First-principles data

Formula, Symmetry, Case, Functional, Remark, Result
a 3-layer stack of WS2 in AbA BcB AbA stacking, -, "sites lettered from the bottom, anions in capitals, in an applied vertical field D/ε0, positive upward, atoms held fixed, steps are vacuum above minus below, without the applied field's own drop", rev-vdW-DF2, not checked against measurements, "electrostatic potential difference at -2 V/nm (above minus below, excluding the applied field's own drop) -3118.5 mV; electrostatic potential difference at -1 V/nm (above minus below, excluding the applied field's own drop) -1559.0 mV; electrostatic potential difference at -0.4 V/nm (above minus below, excluding the applied field's own drop) -623.7 mV; electrostatic potential difference at 0 V/nm (above minus below, excluding the applied field's own drop) 0.0 mV; electrostatic potential difference at 0.4 V/nm (above minus below, excluding the applied field's own drop) 623.7 mV; electrostatic potential difference at 1 V/nm (above minus below, excluding the applied field's own drop) 1559.0 mV"
wurtzite AlN with Mg on 6.25% of the cation sites and compensating vacancies on 2.08% of the N sites, -, "stress-free, one quasi-random Al45Mg3N47 cell", r2SCAN+rVV10, -, "CN_eff(Al) 3.9; d_mean(Al), bond length 1.887 Å; CN_eff(Mg) 3.6; d_mean(Mg), bond length 2.015 Å; CN_eff(N) 4.0; d_mean(N), bond length 1.892 Å"
pristine (100) surface of TiN, -, "reaction [C4H9O3P]H* + MoOCl4 → [C4H9O3P]MoOCl3* + HCl at a full inhibitor layer of butylphosphonic acid (bound by BuPO3H2 → PC4H10O3* + ½ H2; 5.6 per nm²), 1.78 nm² supercell, gas pressure 10 Pa", transition-state theory on optB88-vdW//r2SCAN+rVV10, "not checked against measurements; each molecule is taken to wait as the bound ion; from a constrained structure, not a true saddle; its electronic state is in doubt; the adsorbed precursor is ionized, so this holds only at about one per cell; the final products' energy is unknown; with estimated vibrations", "base-10 logarithm of the per-site net rate in s⁻¹ at 250 °C, assuming no competing reactions -51.3; base-10 logarithm of the per-site net rate in s⁻¹ at 400 °C, assuming no competing reactions -40.1; base-10 logarithm of the per-site net rate in s⁻¹ at 550 °C, assuming no competing reactions -33.1"
"(10-11)-oriented, silicon-terminated hexagonal MoSi2 with an atomic iodine overlayer", -, A = 1.07 nm², optB88-vdW//rev-vdW-DF2, not checked against measurements, "mean formation energy per adsorbate at 5.6 per nm², against I2(g) -1.31 eV"
reaction Mo(CH2CHCH2)Cp(CO)2* + O* → MoCp(CO)2* + CH2CH(CH2)O* on Mo(110), -, -, r2SCAN+rVV10//rev-vdW-DF2, "the same calculation in rev-vdW-DF2 missed its lab check; only an estimate, as no saddle converged", ΔE‡ from the separately adsorbed reactants 1.44 eV
tungsten disilicide, -, "surface step with line direction [001] on the (110) plane, C11b structure, unreconstructed, one layer high, from the vicinal (210) surface with terraces 6.8 Å wide, mean over the Si atoms with 6 neighbours within 3.13 Å", PBEsol, -, outward relaxation perpendicular to the vicinal surface relative to the bulk-terminated position 0.00 Å; mean bond strain with respect to the bulk crystal -0.2 %
gaseous (di-sec-butylamino)silane (SiH3(NsBu2)), -, "C atom (bonded to H, N and 2 C; one of 2 alike), isolated molecule", r2SCAN ΔSCF on r2SCAN+rVV10 geometries, -, "C 1s binding energy (referenced to the vacuum level, calibrated to one measured line) 291.15 eV; C 1s core-level shift with respect to C bound to 4 H atoms in gaseous CH4 0.31 eV; C 1s initial-state shift vs. C bound to 4 H in CH4(g) 1.52 eV; C 1s final-state shift (screening part only) vs. C bonded to 4 H in CH4(g) -1.21 eV"
bare W(110) surface, -, "reaction HfCl4 → HfCl3* + Cl* at a full inhibitor layer of 3-hexyne (bound by hexyne → C6H9* + ½ H2; 3.4 per nm²), 1.48 nm² supercell, gas pressure 10 Pa", transition-state theory on r2SCAN+rVV10, not checked against measurements; the top may be a constrained point on the way into the layer; with estimated vibrations, "activation energy of the reaction from the adsorbed state, from the local Arrhenius slope at 250 °C 1.49 eV; log10 of the pre-exponential factor for the reaction from the adsorbed state in s⁻¹ at 250 °C 11.3; lg(k/s⁻¹) for the reaction starting from the adsorbed state, 250 °C -3.1; log10 of the reverse rate constant in s⁻¹ at 250 °C 9.4; base-10 logarithm of the per-site forward rate in s⁻¹ at 250 °C, assuming no reverse reaction -11.9"
PSG with a 1:8 P:Si atomic ratio (modeled as Si32P4O74), -, "reaction P-O + HF → P-F + H-O of one molecule with one P-O bond, bond with the minimum transition-state energy among those sampled", rev-vdW-DF2 on r2SCAN+rVV10 geometries, "barely checked against measurements; the glass is a bond-switching model; probably about 0.2 eV too low, to judge by coupled cluster on molecules; a higher saddle may lie on the way; the molecule is no longer intact at the start; the H passes by way of another atom", barrier to reaction from the molecule's energetically most favourable state beside the bond 0.83 eV
"Ru(0001), with a quarter layer of O in hcp hollows (2×2)", -, "C atom (bonded to 3 H and C; 5.5 Å above the adsorbate-free surface's top heavy atom; one of 3 alike) of intact adsorbed Si(OEt)4, coverage 0.99 per nm²", r2SCAN ΔSCF on r2SCAN+rVV10 geometries, not checked against measurements, "initial-state part of the C 1s shift (relative to C bonded to 3 H and C in gaseous Si(OEt)4, after adding the adsorbate-free surface's work function) 1.76 eV"
gas-phase reaction Si(SiH3)Cl3 → SiCl3 + SiH3, -, -, a collision-limit estimate on r2SCAN-D4//PBE0-D3(BJ), not checked against measurements, "log10(k∞,max/s⁻¹) at 200 °C -14.2; log10(k∞,max/s⁻¹) at 300 °C -8.5; log10(k∞,max/s⁻¹) at 400 °C -4.5"
zinc blende GaN doped with 41.7% Er on the cation sites, -, "fully relaxed, single Ga28Er20N48 SQS", PBEsol, not checked against measurements, lattice constant a 4.779 Å
the reaction TaH* → Ta* + H* on Si-terminated TaSi2(10-12), -, -, RPBE//rev-vdW-DF2, this method puts whole depositions too far uphill; the surface itself rearranges, reaction energy with each species adsorbed separately 0.12 eV
single Ni atom on suspended single-layer 1T-PtS2 with one V_S in the top face, -, adsorption site on approach from below, r2SCAN+rVV10, -, Bader charge of Ni 0.70 e; Hirshfeld spin moment of Ni 1.20 μB; total magnetisation 2 μB; minimum Ni–S distance 2.15 Å; minimum Ni–Pt distance 2.44 Å
ZnInGaO4, R3m, Cd on In's site, DD-RSH-CAM, may be too shallow; the host's gap may be too wide; this method missed its lab check, transition level ε(+/0) measured from the VBM 1.15 eV; transition level ε(+/0) measured down from the CBM 3.31 eV; transition level ε(0/-) measured from the VBM 1.85 eV; transition level ε(0/-) measured down from the CBM 2.62 eV
amorphous Si3N4 with 4.3 NH2 and 4.3 NH per nm², -, "C atom (bonded to 3 H and C; one of 3 alike) of intact adsorbed GaEt3, coverage 0.86 per nm²", r2SCAN+rVV10, "one small patch, and a learned potential made the glass; the surface is metastable, as it has a lower form", distance from C to its nearest bonded H neighbour 1.09 Å; largest bond length d(C–H) 1.10 Å; C–C bond length 1.53 Å; height h above the top non-H atom of the adsorbate-free slab 2.4 Å
transformation of H2O plus Si(OH)(OSiH3)(NHSiH3)2 into SiH3(OH) plus Si(OH)2(NHSiH3)2 under aqueous conditions, -, "1 M in pure H2O, no dissociation, no explicit solvent waters", r2SCAN-D4/SMD//B3LYP-D4, checked against only a few measurements, change in Gibbs energy on reaction at 25 °C 7.0 kJ/mol
zinc-blende gallium(III) phosphide, -, "interstitial fluorine atom, most stable configuration on the diffusion path", r2SCAN, not checked against measurements, "triply degenerate eigenvalue of the elastic dipole tensor (q = -1, EF = Ev, > 0 for dilatation of the crystal) 3.6 eV"
pristine Al(111), -, "surface Al atom (bonded to 9 Al, and to In of the adsorbate; 0.1 Å above the adsorbate-free surface's top heavy atom; one of 2 alike) beside reacted InMe3 (split into C2H6In (on Al) and CH3 (on Al)), adsorbed at an areal density of 0.91/nm²", RPBE ΔSCF on r2SCAN+rVV10 geometries, "its lab check passed, but had no case like this; other products may be lower", "binding energy of the Al 2p3/2 photoemission line (zero at the Fermi level, calibrated using one measured line) 72.56 eV; Al 2p3/2 BE shift from the substrate signal -0.09 eV"
2H-aluminum nitride, -, interstitial carbon atom, HSE06, a lower state may be missing; this method missed its lab check, highest stable charge q 4 e; minimum stable charge state -2 e
gaseous IrOBr, -, name: bromooxoiridium, ωB97X-D3(BJ), -, distance between Ir and O 1.655 Å; distance between Ir and Br 2.291 Å; bromine–iridium–oxygen angle 152 °
gas-phase dissociation AlF3(NHMe2)⁺ (in loosely held pieces) → AlF2(NHMe2) + F⁺, -, -, ωB97M-V//ωB97X-D3(BJ), not checked against measurements, dissociation energy D_0 14.99 eV
"a rearranged form of bare β-Ga2O3(010), after replacing 7.3 O per nm² by 2 Cl each", -, 1.37 nm² cell, rev-vdW-DF2//r2SCAN+rVV10, "a rebuilt layer, which a real surface needn't reach", ΔE_vac vs. the unmodified surface (referenced to the potential deep in the slab) 0.48 eV
gaseous ZnH(NEtMe)⁻, -, "doublet, anion of: (ethylmethylamido)hydridozinc", ωB97X-D3(BJ), the ion is at best metastable, zero-point energy 3.092 eV
SiC_ad → Cad + Si_ad on the (211) surface of Ir, -, -, RPBE//rev-vdW-DF2, -, Ea from the adsorbed reactant 0.30 eV
the gas-phase reaction SF5 → SF4 + F, -, -, ωB97M-V//PBE0-D3(BJ), not checked against measurements, "bond dissociation enthalpy, ΔH_298 157.7 kJ/mol; free energy change ΔG for the reaction at 298 K, 1 bar 115 kJ/mol; free energy change ΔG for the reaction at 500 K, 1 bar 85 kJ/mol; free energy change ΔG for the reaction at 700 K, 1 bar 56 kJ/mol"
gaseous trimethylarsine (AsMe3), -, "As atom (bonded to 3 C), isolated molecular species", HSE06 ΔSCF on r2SCAN+rVV10 geometries, "its lab check passed, but lacked some of these elements", As 3d5/2 core-level shift with respect to As bound to 3 H atoms in gaseous AsH3 -1.20 eV
gaseous MoO2I⁻, -, "triplet, anion of: iododioxomolybdenum", ωB97X-D3(BJ), -, Mo(center)–O(ligand) distance 1.719 Å; distance between Mo and I 2.706 Å; iodine–molybdenum–oxygen angle 118 °; θ(O–Mo–O) 124 °
gas-phase dissociation Ni(CO)2(NMe3)⁺ → Ni(CO)2⁺ + NMe3, -, -, ωB97M-V//ωB97X-D3(BJ), not checked against measurements; far from the other functionals; the double hybrid and the other functionals disagree, dissociation energy D_0 2.04 eV
"e + HfCl2(OH)2 → Cl + HfCl(OH)2+ + 2e (dissociative ionization, gas phase)", -, -, PBE0-D3(BJ)//ωB97X-D3(BJ), not checked against measurements, 0 K thermochemical threshold energy 12.14 eV
pseudomorphic Ir on W(110), -, 2 monolayers, r2SCAN+rVV10, -, "work function Φ 5.63 eV; nearest-neighbor distance from the first layer to substrate W 2.67 Å; average Bader charge of the first-layer atoms -0.33 e; size of the outermost atomic layer's Hirshfeld spin moment, per atom 0.52 μB; d-band center (εd) of the topmost layer relative to EF -2.05 eV"
sublimation Ti2(OiPr)6Cl2(s) → Ti2(OiPr)6Cl2(g), -, "crystal type: molecular, space group: P43212, formula units per primitive cell: 4", r2SCAN+rVV10//rev-vdW-DF2, the same calculation in rev-vdW-DF2 missed its lab check on differences between like compounds, vibrationless sublimation energy Δ_subE at 0 K 139.2 kJ/mol; Δ_subH at 298 K 136.1 kJ/mol